Simulation summary

| Crystal | Symmetry | Case | Functional | Theoretical largest gap near E$_F$ [eV] | Theoretical energy of the lowest unoccupied state relative to the highest occupied state [eV] |
|---|---|---|---|---|---|
| Zn$_2$Si$_3$O$_8$ | C2/m | - | vdW-DF-cx | 3.202 | 3.202 |
| SnPtS3Se | C2/m | neutral S-on-Se antisite, 48-atom cell | DSH | 1.825 | 1.825 |
| thallium copper hafnium sulfide TlCuHfS$_3$ | Cmcm | substitutional N on the S site (3-fold site), 1 in every 18 substituted | DFT-HSE06 | 1.626 | 0.000 |
| Fr$_3$TeSe | P3 | - | DFT-HSE06 | 1.817 | 1.817 |